First-principles data

A (110)-oriented surface of zinc blende aluminum phosphide (slab thickness = 11.7 Å) was studied in HSE06 hybrid DFT, where its E_vac − E_VBM equals 6.2 eV.
A (110)-oriented surface of zinc blende scandium nitride (slab thickness = 5.1 Å) was studied in DFT (PBE), where its E_vac − E_VBM equals 3.4 eV.
Within DFT (PBE), a (100)-oriented surface of zinc metastannate (C2/m) (slab thickness = 19.0 Å) is found to have an E_vac − E_VBM of 6.1 eV.
The (010) surface of TiO2 (Pnma) (7.5 Å film) was studied in HSE06 hybrid DFT, where its E_vac − E_VBM equals 8.8 eV. As measured, TiO2 (phase not stated) has an ionisation energy of 7.3 eV.
Within PBE+D3(BJ), a nanosheet of magnesium iodide is found to have an E_vac − E_VBM of 6.3 eV.
A (100)-oriented surface of SiGe (Iba2) (film thickness: 10.2 Å, termination: H) was studied in DFT (PBEsol), where its E_vac − E_VBM equals 4.1 eV.
Within HSE06@PBE, a nanosheet of SnPb3O4 (I4mm) (1-layer slab) (remark: doubtful) is found to have an E_vac − E_VBM of 5.0 eV.
Within revPBE, a nanosheet of O1-nickel dioxide (N = 2 layers) is found to have an E_vac − E_VBM of 7.8 eV.
Within BLYP, a (11-20)-oriented surface of Na3ClI2 (P-3m1) (slab thickness = 6.6 Å) is found to have an E_vac − E_VBM of 5.1 eV.
The (11-20) surface of SnSiC2 (R3m) (8.4 Å film) was studied in DFT (PBE), where its E_vac − E_VBM equals 4.8 eV.
Within DFT (PBE), a (010)-oriented surface of ferroelectric orthorhombic hafnium oxide (slab thickness = 10.0 Å) is found to have an E_vac − E_VBM of 7.1 eV.
Within HSE06@PBE, a (11-20)-oriented surface of Cd2SSe (P3m1) (slab thickness = 4.3 Å) is found to have an E_vac − E_VBM of 6.7 eV.
A nanosheet of Bi2Sb2Se3STe2 (Pm) (N = 2 layers) was studied in PBE+D3(BJ) (remark: doubtful), where its E_vac − E_VBM equals 5.3 eV.
A nanosheet of CdTiBr3Cl3 was studied in DFT (PBEsol), where its E_vac − E_VBM equals 7.2 eV.
The (110) surface of Ag3Br2I (I4/mmm) (5.8 Å film) was studied in PBE+D3, where its E_vac − E_VBM equals 5.5 eV.
Within DFT (PBEsol), a (11-20)-oriented surface of PtSeTe (P3m1) (slab thickness = 3.9 Å) is found to have an E_vac − E_VBM of 4.2 eV.